formula; space group; theory; result
KAuTe; P6₃/mmc; r2SCAN+rVV10; "sunlight absorbed by an opaque piece 74 %; daylight through a 10 nm film 65 %; width of hyperbolic range 0.00 eV; mean interband ε2 from 800 to 2500 nm 7.0"
K₃Tl₂PaSe₆; C2/m; r2SCAN+rVV10; "sunlight absorbed by an opaque piece 73 %; daylight through a 10 nm film 62 %; width of hyperbolic range 0.60 eV; mean interband ε2 from 800 to 2500 nm 2.1"
Nb₂PdS₅; C2/m; r2SCAN; "sunlight absorbed by an opaque piece 64 %; daylight through a 10 nm film 46 %; width of hyperbolic range 0.00 eV; mean interband ε2 from 800 to 2500 nm 13"
NiTiSnSe₃; P2₁/m; r2SCAN+rVV10; "sunlight absorbed by an opaque piece 56 %; daylight through a 10 nm film 33 %; width of hyperbolic range 0.00 eV; mean interband ε2 from 800 to 2500 nm 16"
AgCuZnGeTe₄; I4̄; r2SCAN+rVV10; "sunlight absorbed by an opaque piece 68 %; daylight through a 10 nm film 55 %; width of hyperbolic range 0.00 eV; mean interband ε2 from 800 to 2500 nm 7.5"
Ti₄Ru₇Ge₆; Im3̄m; r2SCAN; "sunlight absorbed by an opaque piece 41 %; daylight through a 10 nm film 15 %; mean interband ε2 from 800 to 2500 nm 39"
La4Mg5Ge6; Cmc21; r2SCAN; "sunlight absorbed by an opaque piece 52 %; daylight through a 10 nm film 20 %; width of hyperbolic range 0.00 eV; mean interband ε2 from 800 to 2500 nm 12"
Ba₃Au₂Zn₂Sb₄; P3̄m1; r2SCAN+rVV10; "sunlight absorbed by an opaque piece 59 %; daylight through a 10 nm film 27 %; width of hyperbolic range 0.00 eV; mean interband ε2 from 800 to 2500 nm 5.2"
SrCaZn₂Sn₂; P3̄m1; r2SCAN; "sunlight absorbed by an opaque piece 47 %; daylight through a 10 nm film 19 %; width of hyperbolic range 0.00 eV; mean interband ε2 from 800 to 2500 nm 13"
HfPTe; Immm; r2SCAN; "sunlight absorbed by an opaque piece 59 %; daylight through a 10 nm film 37 %; width of hyperbolic range 0.00 eV; mean interband ε2 from 800 to 2500 nm 15"
Cu3AsS4; I-42m; r2SCAN; "sunlight absorbed by an opaque piece 67 %; daylight through a 10 nm film 51 %; width of hyperbolic range 0.00 eV; mean interband ε2 from 800 to 2500 nm 11"
Sr₃Mn₂WO₉; P3̄m1; r2SCAN+U; "sunlight absorbed by an opaque piece 79 %; daylight through a 10 nm film 70 %; width of hyperbolic range 0.00 eV; mean interband ε2 from 800 to 2500 nm 5.9"
HfPtSi; Pnma; r2SCAN; "sunlight absorbed by an opaque piece 49 %; daylight through a 10 nm film 21 %; width of hyperbolic range 0.00 eV; mean interband ε2 from 800 to 2500 nm 22"
Ba₃PdP₄; Immm; r2SCAN+rVV10; "sunlight absorbed by an opaque piece 65 %; daylight through a 10 nm film 50 %; width of hyperbolic range 0.00 eV; mean interband ε2 from 800 to 2500 nm 8.3"
CuScZrSe4; Imma; r2SCAN; "sunlight absorbed by an opaque piece 64 %; daylight through a 10 nm film 31 %; width of hyperbolic range 0.00 eV; mean interband ε2 from 800 to 2500 nm 2.8"
PaHBr₂; P6₃/mmc; r2SCAN+rVV10; "sunlight absorbed by an opaque piece 76 %; daylight through a 10 nm film 92 %; width of hyperbolic range 0.07 eV; mean interband ε2 from 800 to 2500 nm 8.6"
Ba₂PtSn; P2₁/m; r2SCAN; "sunlight absorbed by an opaque piece 57 %; daylight through a 10 nm film 39 %; width of hyperbolic range 0.00 eV; mean interband ε2 from 800 to 2500 nm 18"
AgScSnSe₄; Imma; r2SCAN+rVV10; "sunlight absorbed by an opaque piece 70 %; daylight through a 10 nm film 52 %; width of hyperbolic range 0.00 eV; mean interband ε2 from 800 to 2500 nm 2.9"
CsKCd2BiSb; P3m1; r2SCAN+rVV10; "sunlight absorbed by an opaque piece 65 %; daylight through a 10 nm film 36 %; width of hyperbolic range 0.00 eV; mean interband ε2 from 800 to 2500 nm 5.7"
RbAgHfTeSeS; P2₁/m; r2SCAN+rVV10; "sunlight absorbed by an opaque piece 73 %; daylight through a 10 nm film 60 %; width of hyperbolic range 0.00 eV; mean interband ε2 from 800 to 2500 nm 0.43"
YCrB₄; Pbam; r2SCAN; "sunlight absorbed by an opaque piece 51 %; daylight through a 10 nm film 23 %; width of hyperbolic range 0.00 eV; mean interband ε2 from 800 to 2500 nm 23"
Ca₂As; I4/mmm; r2SCAN+rVV10; "sunlight absorbed by an opaque piece 70 %; daylight through a 10 nm film 62 %; width of hyperbolic range 0.00 eV; mean interband ε2 from 800 to 2500 nm 3.1"
PrVGe3; P63/mmc; r2SCAN; "sunlight absorbed by an opaque piece 45 %; daylight through a 10 nm film 13 %; width of hyperbolic range 0.00 eV; mean interband ε2 from 800 to 2500 nm 19"
Sb₄Te₂S; R3̄m; r2SCAN+rVV10; "sunlight absorbed by an opaque piece 42 %; daylight through a 10 nm film 9 %; width of hyperbolic range 0.00 eV; mean interband ε2 from 800 to 2500 nm 20"